Within r2SCAN meta-GGA, Be2SbN3 (Cmc21) (remark: without LO-TO splitting) is found to have a top zone-centre optical mode of 770 cm^-1.
CsLiCdSe2 (I-4m2) (keeping the CsLiCdS2 lattice) was studied in HSE06 hybrid DFT, where its calculated electronic band gap equals 2.90 eV.
ZrSe2I2 (C2/m) (biaxially strained by -1% in the (001) plane) was studied in rVV10, where its lowest zone-centre optic mode frequency (negative when imaginary) equals 44.94 cm^-1.
Within DFT (PBEsol), HfTiSn2C4 (P3m1) ((11-20) biaxial strain, ε∥ = -3%, ε⊥ = 0) (remark: without LO-TO splitting) is found to have a top zone-centre optical mode of 776 cm^-1.
In2SSe2 (Imm2) was studied in DFT (PBEsol), where its ΘD (elastic) equals 176.9 K.
TaAu3 (P63/mmc) was studied in DFT (PBEsol), where its electrical resistivity at 300 K equals 64.2 uOhm cm.
Au2SbAsS4 (P1) was studied in HSE06 hybrid DFT, where its calculated electronic band gap equals 1.42 eV.
CuNi2Co3 (P4/mmm) (keeping the PtNi2Co3 lattice) was studied in r2SCAN meta-GGA (remark: without LO-TO splitting), where its top zone-centre optical mode equals 241 cm^-1.
Within sX-LDA, Pt3Se4S4 (R3) is found to have a calculated electronic band gap of 0.00 eV.
Within DFT (PBEsol), Ti4C5 (I4/m) (remark: without LO-TO splitting) is found to have a top zone-centre optical mode of 616 cm^-1.
Within HSE06 hybrid DFT, ScRu6P4 (P-6m2) is found to have a calculated electronic band gap of 0.00 eV.
Within optB86b-vdW, ZrIrCuIn (F-43m) is found to have a lowest zone-centre optic mode frequency (negative when imaginary) of 92.34 cm^-1.
Within PET-OMat-S (machine-learned potential), V4CN (C2/m) is found to have a volume of 10.7 Å3/atom.
Within vdW-DF3-opt1, HfZrRu2Sb2 (P-4m2) (+2.4% uniaxial strain along [110], other dimensions held) is found to have a D(E) averaged from about 0.2 eV below to about 0.2 eV above EF of 1.336 states/eV per atom, an elastic strain energy of 7.437 meV atom⁻¹ and a stress along the uniaxial loading direction (positive for tension) of 4.992 GPa.
Within DFT-LDA, Rb2CaF4 (I4/mmm) is found to have an electron effective mass m* of 0.51 mₑ.
SrPbS2 (R-3m) was studied in HSE06 hybrid DFT, where its calculated minimum direct band gap equals 2.477 eV.